DFT results

## vanadium(IV) fluoride in No. 14, FM
vdW-DF-cx results
maximum spin magnetic moment on a single atom: 0.972 μ_B

## BaVI4 in No. 10, collinear up-up-down state
TPSSh results
maximum spin magnetic moment on a single atom: 2.652 μ_B
ΔE vs. the state converged from a ferromagnetic initial guess: -0.410 meV per V atom

## CuCr2SnO6 in No. 146
hybrid DFT (HSE06) results
maximum spin magnetic moment on a single atom: 2.894 μ_B

## AgTlVF6 in No. 216
hybrid DFT (HSE06) results
maximum spin magnetic moment on a single atom: 1.046 μ_B

## RuTaO4 in No. 13
HISS results
maximum spin magnetic moment on a single atom: 0.760 μ_B

## Na3PuO4 in No. 69
hybrid DFT (HSE06) results
maximum spin magnetic moment on a single atom: 3.470 μ_B

## BaTaIrO6 in No. 149
SCAN+rVV10 results
maximum spin magnetic moment on a single atom: 1.193 μ_B

## HfVO4 in No. 113, same cell size and shape as HfNbO4
hybrid DFT (HSE06) results
maximum spin magnetic moment on a single atom: 1.010 μ_B